Computed values

DFT (r2SCAN) predicts that Ce2Mn3CoB12 in Pmm2 has a density ρ of 6.40 g/cm³, a formation energy ΔEcp relative to the most competing phases of 15 meV/atom, a crystal binding energy relative to isolated atoms of 5.93 eV per atom and a DOS at the Fermi level of 0.32 per eV per atom.
r2SCAN+rVV10 gives MnBe2Sb in P21 a magnetization M of 0.0 Bohr magnetons per atom.
DFT (r2SCAN) predicts that Tc5RuSb in P4/mmm (remark: the magnetic order is undecided) has a magnetization M of 0.3 Bohr magnetons per atom.
r2SCAN+rVV10 gives Zr3O2N2I2 in P-3m1 a density ρ of 6.17 g/cm³ and a crystal binding energy relative to isolated atoms of 6.33 eV per atom.
DFT (r2SCAN) gives Ni2VTe2 in P4mm a magnetization M of 0.3 Bohr magnetons per atom.
DFT (r2SCAN) predicts that Mn6WO12 in R-3 has a shear modulus μ of 86 GPa and a modulus of elasticity of 222 GPa.
r2SCAN+rVV10 predicts that a (111)-oriented La3GdO surface in Pm-3m has a surface formation energy of 1.0 J m⁻².
DFT (r2SCAN) gives chalcopyrite BeCN2 in I-42d a volume per atom of 6 Å^3/atom.